Calculated properties

LDA on r2SCAN+rVV10 geometries predicts that nitrogen substituted on the oxygen site at the 180° domain wall on (010) in ferroelectric Pca2_1 Hf0.5Zr0.5O2 (with the tetragonal pattern kept and the polar layers in register, cations ordered in planes that alternate along c, at -1% biaxial strain across the polar axis, charge -1, defect at (0.25, 0.75, 0.25) of the non-polar parent's cell, 3-fold O site, one defect per 53 Å² of wall) (remark: not checked against measurements; uncorrected for its images' field, which can attract the wall) has a size of its energy difference between the two domains of 0.029 eV.